Crystal	Symmetry	Case	Functional	Work function [eV]
Co3In2Ge2	Immm	(010) surface plane	r2SCAN	4.4